crystal & space group & system & theory & remark & result \\
\hline
SiC & P63mc & Sc on Si's site at the C core of the basal 30° Shockley partial, 4H polytype, Burgers vector 1/3⟨1-100⟩, line along ⟨11-20⟩, glide plane (0001), core structure: glide set, with its core atoms paired along the line, one defect per 12.3 Å of line & r²SCAN & this method missed its lab check in Si & binding energy to the dislocation (positive = attractive) at a Fermi level 0.44 eV above the VBM 1.33 eV; binding energy to the dislocation (positive = attractive) at a Fermi level 1.85 eV above the VBM 0.96 eV \\
aluminum arsenide (AlAs) & F$\bar{4}$3m, cubic & B_Al substitutional defect at a 30° Shockley partial with As core, Burgers vector 1/6⟨112⟩, line along ⟨110⟩, glide plane (111), core structure: glide set, with its core atoms paired along the line, one defect per 16.1 Å of line & r²SCAN & this method missed its lab check in Si & binding energy to the dislocation (positive = attractive) at a Fermi level 0.69 eV above the VBM 0.31 eV; binding energy to the dislocation (positive = attractive) at a Fermi level 1.05 eV above the VBM 0.35 eV \\
indium phosphide (InP) & F$\bar{4}$3m, cubic & V_P at the P core of the full 60° dislocation, Burgers vector 1/2⟨110⟩, line along ⟨110⟩, glide plane (111), core structure: glide set, with a 5/7 ring and a single period, one defect per 16.7 Å of line & HSE06 on r²SCAN geometries & the same calculation in r2SCAN missed its lab check in Si; includes the potential of a charged line, which depends on the cell & binding energy to the dislocation (positive = attractive) at a Fermi level 0.81 eV above the VBM 2.18 eV; binding energy to the dislocation (positive = attractive) at a Fermi level 1.2 eV above the VBM 2.14 eV \\
Si & Fd-3m & Ru on Si's site at the perfect 60° dislocation, Burgers vector 1/2⟨110⟩, line along ⟨110⟩, glide plane (111), core structure: glide set, with a 5/7 ring and its core atoms paired along the line, one defect per 15.4 Å of line & r²SCAN & this method missed its lab check & binding energy to the dislocation (positive = attractive) at a Fermi level 0.21 eV above the VBM 0.65 eV; binding energy to the dislocation (positive = attractive) at a Fermi level 0.34 eV above the VBM 0.65 eV \\
gallium phosphide (GaP) & F$\bar{4}$3m, cubic & In_Ga substitutional defect at a 30° Shockley partial with P core, Burgers vector 1/6⟨112⟩, line along ⟨110⟩, glide plane (111), core structure: glide set, with its core atoms paired along the line, one defect per 15.4 Å of line & r²SCAN & this method missed its lab check in Si & defect–dislocation interaction energy at defect charge q = 0, with attraction counted as positive 0.26 eV \\
AlN & P63mc & Ca on Al's site at the threading edge (a-type) dislocation, Burgers vector 1/3⟨11-20⟩, line along [0001], glide plane (1-100), core structure: 4 ring, one defect per 10.0 Å of line & dielectric-dependent r²SCAN hybrid on r²SCAN geometries & the same calculation in r2SCAN missed its lab check in Si; the clean core has a lower form, which was corrected for & defect–dislocation interaction energy at defect charge q = -1, with attraction counted as positive 3.94 eV \\
GaSb & F-43m & Si on Ga's site at the Ga core of the 90° Shockley partial, Burgers vector 1/6⟨112⟩, line along ⟨110⟩, glide plane (111), core structure: glide set, with the double-period reconstruction, one defect per 17.3 Å of line & HSE06 on r²SCAN geometries & the same calculation in r2SCAN missed its lab check in Si; includes the potential of a charged line, which depends on the cell; an electronic state is unsure & defect–dislocation interaction energy at defect charge q = +1, with attraction counted as positive 0.58 eV \\
germanium (Ge) & Fd$\bar{3}$m, cubic & Ge-site Hf impurity at the 90-degree Shockley partial dislocation, Burgers vector 1/6⟨112⟩, line along ⟨110⟩, glide plane (111), core structure: glide set, with the double-period reconstruction, one defect per 16.1 Å of line & HSE06 on r²SCAN geometries & the same calculation in r2SCAN missed its lab check in Si; an electronic state is unsure & defect–dislocation interaction energy at defect charge q = 0, with attraction counted as positive 1.36 eV \\
gallium arsenide (GaAs) & F$\bar{4}$3m, cubic & gold on the gallium sublattice at the Ga-core 90° Shockley partial dislocation, Burgers vector 1/6⟨112⟩, line along ⟨110⟩, glide plane (111), core structure: glide set, with the double-period reconstruction, one defect per 16.0 Å of line & dielectric-dependent r²SCAN hybrid on r²SCAN geometries & the same calculation in r2SCAN missed its lab check in Si & binding energy to the dislocation (positive = attractive) for a mid-gap Fermi level, charge state 0 at the core and -1 in the bulk 1.36 eV \\
GaN & P63mc & interstitial Cu at the perfect basal screw dislocation, Burgers vector 1/3⟨11-20⟩, line along ⟨11-20⟩, core structure: shuffle set, in the middle of a six-membered ring, one defect per 12.7 Å of line & r²SCAN & this method missed its lab check in Si; the core shifts or is rebuilt, so it depends on the defects' spacing & binding energy to the dislocation (positive = attractive) at a Fermi level 0.16 eV above the VBM 2.12 eV; binding energy to the dislocation (positive = attractive) at a Fermi level 2.15 eV above the VBM 2.11 eV \\
molybdenum (Mo) & Im$\bar{3}$m, cubic & Re_Mo at the 71° mixed 1/2⟨111⟩ dislocation, Burgers vector 1/2⟨111⟩, line along ⟨111⟩, glide plane (110), one defect per 8.1 Å of line & GGA-PBEsol & the same calculation in r2SCAN missed its lab check in other metals & defect–dislocation interaction energy, with attraction counted as positive 0.24 eV \\